{"compound": "Ti3CoCGe2", "space_group": "Fd-3m, cubic", "method": "DFT-PBE", "magnetic moment [μB/atom]": 0.00}
{"compound": "ordered Na0.5Li0.5BO2", "space_group": "I-4, tetragonal", "system": "uniaxial strain ∥ [110]: -1.2%", "method": "PET-OMat-S (machine-learned potential)", "energy relative to the unstrained structure [meV atom⁻¹]": 0.696, "axial stress under uniaxial loading (tensile positive) [GPa]": -2.246}
{"compound": "Li4Co3NiO8", "space_group": "R-3m, rhombohedral", "method": "PBE+U", "average volume per atom [Å³/atom]": 8.3}
{"compound": "NaLa2FeO6", "space_group": "R-3, rhombohedral", "system": "+2% biaxial strain parallel to (11-20)", "method": "SevenNet-0 (machine-learned potential)", "average volume per atom [Å³/atom]": 13.1}